r2SCAN + spin-orbit coupling run on LaScGeO5 (C2/c), electrons finished: Seebeck coefficient at 900 K and a carrier concentration of 1e+18 cm⁻³ = -566 μV K⁻¹, Seebeck coefficient at 900 K and a carrier concentration of 1e+19 cm⁻³ = -369 μV K⁻¹, Seebeck coefficient at 900 K and a carrier concentration of 1e+20 cm⁻³ = -183 μV K⁻¹, Seebeck coefficient at 900 K and a carrier concentration of 1e+21 cm⁻³ = -49 μV K⁻¹
HSE06 + spin-orbit coupling run on Cu3TaTe3Se (R3m), hole transport finished: Seebeck coefficient at 900 K and a carrier concentration of 1e+18 cm⁻³ = 557 μV K⁻¹, Seebeck coefficient at 900 K and a carrier concentration of 1e+19 cm⁻³ = 362 μV K⁻¹, Seebeck coefficient at 900 K and a carrier concentration of 1e+20 cm⁻³ = 193 μV K⁻¹, Seebeck coefficient at 900 K and a carrier concentration of 1e+21 cm⁻³ = 102 μV K⁻¹
HSE06 + spin-orbit coupling run on SrTe3O8 (P42/m), electrons finished: Seebeck coefficient at 900 K and a carrier concentration of 1e+18 cm⁻³ = -689 μV K⁻¹, Seebeck coefficient at 900 K and a carrier concentration of 1e+19 cm⁻³ = -491 μV K⁻¹, Seebeck coefficient at 900 K and a carrier concentration of 1e+20 cm⁻³ = -296 μV K⁻¹, Seebeck coefficient at 900 K and a carrier concentration of 1e+21 cm⁻³ = -125 μV K⁻¹
r2SCAN + spin-orbit coupling run on Ga3AlN4 (Cm), n-type carriers finished: Seebeck coefficient at 900 K and a carrier concentration of 1e+18 cm⁻³ = -446 μV K⁻¹, Seebeck coefficient at 900 K and a carrier concentration of 1e+19 cm⁻³ = -253 μV K⁻¹, Seebeck coefficient at 900 K and a carrier concentration of 1e+20 cm⁻³ = -95 μV K⁻¹
r2SCAN + spin-orbit coupling run on SrLaAgSeS2 (Cmcm), n-type carriers finished: Seebeck coefficient at 900 K and a carrier concentration of 1e+18 cm⁻³ = -657 μV K⁻¹, Seebeck coefficient at 900 K and a carrier concentration of 1e+19 cm⁻³ = -459 μV K⁻¹, Seebeck coefficient at 900 K and a carrier concentration of 1e+20 cm⁻³ = -264 μV K⁻¹, Seebeck coefficient at 900 K and a carrier concentration of 1e+21 cm⁻³ = -91 μV K⁻¹
r2SCAN + spin-orbit coupling run on CaAl2Ge2 (P-3m1), holes (remark: The undoped crystal's own electrons and holes change the coefficient by 10 μV/K or more up to 10²⁰ per cm³ at 300 K, up to 10²⁰ at 600 K and up to 10²⁰ at 900 K, and the second set's often at heavier doping and lower temperature too. Those values, of which some even have their sign reversed, hang on the overlap, and on giving electrons and holes the same relaxation time. r2SCAN can close a real gap. HSE06 gives these bands no gap) finished: Seebeck coefficient at 900 K and a carrier concentration of 1e+18 cm⁻³ = -68 μV K⁻¹, Seebeck coefficient at 900 K and a carrier concentration of 1e+19 cm⁻³ = -66 μV K⁻¹, Seebeck coefficient at 900 K and a carrier concentration of 1e+20 cm⁻³ = -37 μV K⁻¹, Seebeck coefficient at 900 K and a carrier concentration of 1e+21 cm⁻³ = 71 μV K⁻¹
r2SCAN + spin-orbit coupling run on cuprostibite (Cu2Sb), hole transport (remark: The undoped crystal's own electrons and holes change the coefficient by 10 μV/K or more up to 10²¹ per cm³ at 300 K, up to 10²¹ at 600 K and up to 10²¹ at 900 K, and the second set's often at heavier doping and lower temperature too. Those values hang on the overlap, and on giving electrons and holes the same relaxation time. r2SCAN can close a real gap) finished: Seebeck coefficient at 900 K and a carrier concentration of 1e+18 cm⁻³ = 5 μV K⁻¹, Seebeck coefficient at 900 K and a carrier concentration of 1e+19 cm⁻³ = 5 μV K⁻¹, Seebeck coefficient at 900 K and a carrier concentration of 1e+20 cm⁻³ = 5 μV K⁻¹, Seebeck coefficient at 900 K and a carrier concentration of 1e+21 cm⁻³ = 5 μV K⁻¹
r2SCAN + spin-orbit coupling run on Yb4Mg4Fe3H22 (P-43m), hole transport (remark: The undoped crystal's own electrons and holes change the coefficient by 10 μV/K or more up to 10²¹ per cm³ at 300 K, up to 10²¹ at 600 K and up to 10²¹ at 900 K, and the second set's often at heavier doping and lower temperature too. Those values, of which some even have their sign reversed, hang on the gap, and on giving electrons and holes the same relaxation time. r2SCAN can close a real gap. HSE06 gives these bands a gap of 1.35 eV; The holes are so heavy that they may hop rather than move in bands, which the calculation assumes) finished: Seebeck coefficient at 900 K and a carrier concentration of 1e+18 cm⁻³ = -104 μV K⁻¹, Seebeck coefficient at 900 K and a carrier concentration of 1e+19 cm⁻³ = -104 μV K⁻¹, Seebeck coefficient at 900 K and a carrier concentration of 1e+20 cm⁻³ = -104 μV K⁻¹, Seebeck coefficient at 900 K and a carrier concentration of 1e+21 cm⁻³ = -110 μV K⁻¹
r2SCAN + spin-orbit coupling run on Li6Si2O7 (P-42_1m), hole transport (remark: The holes are so heavy that they may hop rather than move in bands, which the calculation assumes) finished: Seebeck coefficient at 900 K and a carrier concentration of 1e+18 cm⁻³ = 885 μV K⁻¹, Seebeck coefficient at 900 K and a carrier concentration of 1e+19 cm⁻³ = 686 μV K⁻¹, Seebeck coefficient at 900 K and a carrier concentration of 1e+20 cm⁻³ = 488 μV K⁻¹, Seebeck coefficient at 900 K and a carrier concentration of 1e+21 cm⁻³ = 290 μV K⁻¹
HSE06 + spin-orbit coupling run on RhV3O9 (C2/c), n-type carriers finished: Seebeck coefficient at 900 K and a carrier concentration of 1e+18 cm⁻³ = -714 μV K⁻¹, Seebeck coefficient at 900 K and a carrier concentration of 1e+19 cm⁻³ = -516 μV K⁻¹, Seebeck coefficient at 900 K and a carrier concentration of 1e+20 cm⁻³ = -322 μV K⁻¹, Seebeck coefficient at 900 K and a carrier concentration of 1e+21 cm⁻³ = -145 μV K⁻¹
HSE06 + spin-orbit coupling run on VO(PO4) (P4/n), holes (remark: The holes are so heavy that they may hop rather than move in bands, which the calculation assumes) finished: Seebeck coefficient at 900 K and a carrier concentration of 1e+18 cm⁻³ = 913 μV K⁻¹, Seebeck coefficient at 900 K and a carrier concentration of 1e+19 cm⁻³ = 714 μV K⁻¹, Seebeck coefficient at 900 K and a carrier concentration of 1e+20 cm⁻³ = 516 μV K⁻¹, Seebeck coefficient at 900 K and a carrier concentration of 1e+21 cm⁻³ = 317 μV K⁻¹
r2SCAN + spin-orbit coupling run on BaSrAg2Se2F2 (P4mm), hole transport finished: Seebeck coefficient at 900 K and a carrier concentration of 1e+18 cm⁻³ = 700 μV K⁻¹, Seebeck coefficient at 900 K and a carrier concentration of 1e+19 cm⁻³ = 502 μV K⁻¹, Seebeck coefficient at 900 K and a carrier concentration of 1e+20 cm⁻³ = 308 μV K⁻¹, Seebeck coefficient at 900 K and a carrier concentration of 1e+21 cm⁻³ = 133 μV K⁻¹
r2SCAN + spin-orbit coupling run on Ba6Te2Se3S (C2/m), n-type carriers finished: Seebeck coefficient at 900 K and a carrier concentration of 1e+18 cm⁻³ = -638 μV K⁻¹, Seebeck coefficient at 900 K and a carrier concentration of 1e+19 cm⁻³ = -440 μV K⁻¹, Seebeck coefficient at 900 K and a carrier concentration of 1e+20 cm⁻³ = -246 μV K⁻¹, Seebeck coefficient at 900 K and a carrier concentration of 1e+21 cm⁻³ = -85 μV K⁻¹
HSE06 + spin-orbit coupling run on Ruddlesden–Popper Sr4Ti3O10, hole transport finished: Seebeck coefficient at 900 K and a carrier concentration of 1e+18 cm⁻³ = 833 μV K⁻¹, Seebeck coefficient at 900 K and a carrier concentration of 1e+19 cm⁻³ = 635 μV K⁻¹, Seebeck coefficient at 900 K and a carrier concentration of 1e+20 cm⁻³ = 437 μV K⁻¹, Seebeck coefficient at 900 K and a carrier concentration of 1e+21 cm⁻³ = 241 μV K⁻¹
r2SCAN + spin-orbit coupling run on Bi2Sn4Se7 (C2/m), electrons (remark: The undoped crystal's own electrons and holes change the coefficient by 10 μV/K or more up to 10²⁰ per cm³ at 300 K, up to 10²⁰ at 600 K and up to 10²¹ at 900 K, and the second set's often at heavier doping and lower temperature too. Those values hang on the overlap, and on giving electrons and holes the same relaxation time. r2SCAN can close a real gap. HSE06 gives these bands no gap) finished: Seebeck coefficient at 900 K and a carrier concentration of 1e+18 cm⁻³ = -42 μV K⁻¹, Seebeck coefficient at 900 K and a carrier concentration of 1e+19 cm⁻³ = -44 μV K⁻¹, Seebeck coefficient at 900 K and a carrier concentration of 1e+20 cm⁻³ = -56 μV K⁻¹, Seebeck coefficient at 900 K and a carrier concentration of 1e+21 cm⁻³ = -62 μV K⁻¹
r2SCAN + spin-orbit coupling run on Ca4PdO6 (R-3c), hole transport finished: Seebeck coefficient at 900 K and a carrier concentration of 1e+18 cm⁻³ = 853 μV K⁻¹, Seebeck coefficient at 900 K and a carrier concentration of 1e+19 cm⁻³ = 654 μV K⁻¹, Seebeck coefficient at 900 K and a carrier concentration of 1e+20 cm⁻³ = 456 μV K⁻¹, Seebeck coefficient at 900 K and a carrier concentration of 1e+21 cm⁻³ = 258 μV K⁻¹
r2SCAN + spin-orbit coupling run on HgZn3O4 (Pmn2_1), hole transport (remark: The undoped crystal's own electrons and holes change the coefficient by 10 μV/K or more up to 10¹⁹ per cm³ at 300 K, up to 10²⁰ at 600 K and up to 10²⁰ at 900 K, and the second set's often at heavier doping and lower temperature too. Those values, of which some even have their sign reversed, hang on the gap, and on giving electrons and holes the same relaxation time. r2SCAN usually makes a gap too narrow. HSE06 gives these bands a gap of 1.22 eV) finished: Seebeck coefficient at 900 K and a carrier concentration of 1e+18 cm⁻³ = -94 μV K⁻¹, Seebeck coefficient at 900 K and a carrier concentration of 1e+19 cm⁻³ = -80 μV K⁻¹, Seebeck coefficient at 900 K and a carrier concentration of 1e+20 cm⁻³ = 133 μV K⁻¹, Seebeck coefficient at 900 K and a carrier concentration of 1e+21 cm⁻³ = 195 μV K⁻¹
r2SCAN + spin-orbit coupling run on Sr3YRhO6 (R-3c), hole transport (remark: The holes are so heavy that they may hop rather than move in bands, which the calculation assumes) finished: Seebeck coefficient at 900 K and a carrier concentration of 1e+18 cm⁻³ = 843 μV K⁻¹, Seebeck coefficient at 900 K and a carrier concentration of 1e+19 cm⁻³ = 644 μV K⁻¹, Seebeck coefficient at 900 K and a carrier concentration of 1e+20 cm⁻³ = 446 μV K⁻¹, Seebeck coefficient at 900 K and a carrier concentration of 1e+21 cm⁻³ = 247 μV K⁻¹
HSE06 + spin-orbit coupling run on KCdCl3 (Pnma), holes finished: Seebeck coefficient at 900 K and a carrier concentration of 1e+18 cm⁻³ = 836 μV K⁻¹, Seebeck coefficient at 900 K and a carrier concentration of 1e+19 cm⁻³ = 638 μV K⁻¹, Seebeck coefficient at 900 K and a carrier concentration of 1e+20 cm⁻³ = 439 μV K⁻¹, Seebeck coefficient at 900 K and a carrier concentration of 1e+21 cm⁻³ = 242 μV K⁻¹
HSE06 + spin-orbit coupling run on Tl2TeBr6 (P4/mnc), n-type carriers finished: Seebeck coefficient at 900 K and a carrier concentration of 1e+18 cm⁻³ = -663 μV K⁻¹, Seebeck coefficient at 900 K and a carrier concentration of 1e+19 cm⁻³ = -465 μV K⁻¹, Seebeck coefficient at 900 K and a carrier concentration of 1e+20 cm⁻³ = -272 μV K⁻¹, Seebeck coefficient at 900 K and a carrier concentration of 1e+21 cm⁻³ = -99 μV K⁻¹
r2SCAN + spin-orbit coupling run on LaMg3As3 (P6_3/mmc), hole transport (remark: The undoped crystal's own electrons and holes change the coefficient by 10 μV/K or more up to 10¹⁸ per cm³ at 900 K, and the second set's often at heavier doping and lower temperature too. Those values hang on the gap, and on giving electrons and holes the same relaxation time. r2SCAN usually makes a gap too narrow. HSE06 gives these bands a gap of 1.20 eV) finished: Seebeck coefficient at 900 K and a carrier concentration of 1e+18 cm⁻³ = 247 μV K⁻¹, Seebeck coefficient at 900 K and a carrier concentration of 1e+19 cm⁻³ = 510 μV K⁻¹, Seebeck coefficient at 900 K and a carrier concentration of 1e+20 cm⁻³ = 326 μV K⁻¹, Seebeck coefficient at 900 K and a carrier concentration of 1e+21 cm⁻³ = 164 μV K⁻¹
HSE06 + spin-orbit coupling run on SrPdTeO6 (P312), hole transport finished: Seebeck coefficient at 900 K and a carrier concentration of 1e+18 cm⁻³ = 809 μV K⁻¹, Seebeck coefficient at 900 K and a carrier concentration of 1e+19 cm⁻³ = 611 μV K⁻¹, Seebeck coefficient at 900 K and a carrier concentration of 1e+20 cm⁻³ = 413 μV K⁻¹, Seebeck coefficient at 900 K and a carrier concentration of 1e+21 cm⁻³ = 222 μV K⁻¹
HSE06 + spin-orbit coupling run on wurtzite InP (P63mc), electrons finished: Seebeck coefficient at 900 K and a carrier concentration of 1e+18 cm⁻³ = -349 μV K⁻¹, Seebeck coefficient at 900 K and a carrier concentration of 1e+19 cm⁻³ = -172 μV K⁻¹, Seebeck coefficient at 900 K and a carrier concentration of 1e+20 cm⁻³ = -102 μV K⁻¹
HSE06 + spin-orbit coupling run on InAl3(BO3)4 (R32), hole transport (remark: The holes are so heavy that they may hop rather than move in bands, which the calculation assumes) finished: Seebeck coefficient at 900 K and a carrier concentration of 1e+18 cm⁻³ = 869 μV K⁻¹, Seebeck coefficient at 900 K and a carrier concentration of 1e+19 cm⁻³ = 670 μV K⁻¹, Seebeck coefficient at 900 K and a carrier concentration of 1e+20 cm⁻³ = 472 μV K⁻¹, Seebeck coefficient at 900 K and a carrier concentration of 1e+21 cm⁻³ = 273 μV K⁻¹
r2SCAN + spin-orbit coupling run on WTe2 (P-6m2), n-type carriers (remark: The undoped crystal's own electrons and holes change the coefficient by 10 μV/K or more up to 10¹⁹ per cm³ at 900 K, and the second set's often at heavier doping and lower temperature too. Those values hang on the gap, and on giving electrons and holes the same relaxation time. r2SCAN usually makes a gap too narrow. HSE06 gives these bands a gap of 0.97 eV) finished: Seebeck coefficient at 900 K and a carrier concentration of 1e+18 cm⁻³ = -281 μV K⁻¹, Seebeck coefficient at 900 K and a carrier concentration of 1e+19 cm⁻³ = -510 μV K⁻¹, Seebeck coefficient at 900 K and a carrier concentration of 1e+20 cm⁻³ = -337 μV K⁻¹, Seebeck coefficient at 900 K and a carrier concentration of 1e+21 cm⁻³ = -148 μV K⁻¹
HSE06 + spin-orbit coupling run on NaScCl4 (Pbcn), hole transport (remark: The holes are so heavy that they may hop rather than move in bands, which the calculation assumes) finished: Seebeck coefficient at 900 K and a carrier concentration of 1e+18 cm⁻³ = 817 μV K⁻¹, Seebeck coefficient at 900 K and a carrier concentration of 1e+19 cm⁻³ = 618 μV K⁻¹, Seebeck coefficient at 900 K and a carrier concentration of 1e+20 cm⁻³ = 420 μV K⁻¹, Seebeck coefficient at 900 K and a carrier concentration of 1e+21 cm⁻³ = 224 μV K⁻¹
HSE06 + spin-orbit coupling run on AgHg2BSe4 (I-4), hole transport finished: Seebeck coefficient at 900 K and a carrier concentration of 1e+18 cm⁻³ = 40 μV K⁻¹, Seebeck coefficient at 900 K and a carrier concentration of 1e+19 cm⁻³ = 491 μV K⁻¹, Seebeck coefficient at 900 K and a carrier concentration of 1e+20 cm⁻³ = 325 μV K⁻¹, Seebeck coefficient at 900 K and a carrier concentration of 1e+21 cm⁻³ = 164 μV K⁻¹
r2SCAN + spin-orbit coupling run on InSiS3 (P-31m), hole transport finished: Seebeck coefficient at 900 K and a carrier concentration of 1e+18 cm⁻³ = 741 μV K⁻¹, Seebeck coefficient at 900 K and a carrier concentration of 1e+19 cm⁻³ = 543 μV K⁻¹, Seebeck coefficient at 900 K and a carrier concentration of 1e+20 cm⁻³ = 345 μV K⁻¹, Seebeck coefficient at 900 K and a carrier concentration of 1e+21 cm⁻³ = 150 μV K⁻¹
HSE06 + spin-orbit coupling run on SrLa4Al4TiO15 (Cmmm), holes finished: Seebeck coefficient at 900 K and a carrier concentration of 1e+18 cm⁻³ = 829 μV K⁻¹, Seebeck coefficient at 900 K and a carrier concentration of 1e+19 cm⁻³ = 631 μV K⁻¹, Seebeck coefficient at 900 K and a carrier concentration of 1e+20 cm⁻³ = 433 μV K⁻¹, Seebeck coefficient at 900 K and a carrier concentration of 1e+21 cm⁻³ = 238 μV K⁻¹
r2SCAN + spin-orbit coupling run on elpasolite Cs2KYF6, hole transport (remark: The holes are so heavy that they may hop rather than move in bands, which the calculation assumes) finished: Seebeck coefficient at 900 K and a carrier concentration of 1e+18 cm⁻³ = 949 μV K⁻¹, Seebeck coefficient at 900 K and a carrier concentration of 1e+19 cm⁻³ = 750 μV K⁻¹, Seebeck coefficient at 900 K and a carrier concentration of 1e+20 cm⁻³ = 552 μV K⁻¹, Seebeck coefficient at 900 K and a carrier concentration of 1e+21 cm⁻³ = 354 μV K⁻¹
HSE06 + spin-orbit coupling run on cristobalite-like GeSe2 (I-42d), hole transport finished: Seebeck coefficient at 900 K and a carrier concentration of 1e+18 cm⁻³ = 711 μV K⁻¹, Seebeck coefficient at 900 K and a carrier concentration of 1e+19 cm⁻³ = 513 μV K⁻¹, Seebeck coefficient at 900 K and a carrier concentration of 1e+20 cm⁻³ = 324 μV K⁻¹, Seebeck coefficient at 900 K and a carrier concentration of 1e+21 cm⁻³ = 167 μV K⁻¹
HSE06 + spin-orbit coupling run on La2Ti2O5Se2 (C2/m), n-type carriers finished: Seebeck coefficient at 900 K and a carrier concentration of 1e+18 cm⁻³ = -686 μV K⁻¹, Seebeck coefficient at 900 K and a carrier concentration of 1e+19 cm⁻³ = -488 μV K⁻¹, Seebeck coefficient at 900 K and a carrier concentration of 1e+20 cm⁻³ = -294 μV K⁻¹, Seebeck coefficient at 900 K and a carrier concentration of 1e+21 cm⁻³ = -134 μV K⁻¹